Calculated properties

Crystal; Symmetry; Functional; Remark; ΔEf [eV/atom]
orthorhombic Ti3CoPd2Ge3; Amm2, orthorhombic; PET-OMat-S (machine-learned potential); -; -0.6
tetragonal Sr2TiSnO6; P4/mmm, tetragonal; PBE; -; -2.7
orthorhombic WMo2Si6; C222, orthorhombic; optB86b-vdW; doubtful: it includes the strain energy of another functional's geometry; -0.4
zinc-blende SiGe; F-43m; PBE; doubtful: it includes the strain energy of another functional's geometry; 0.0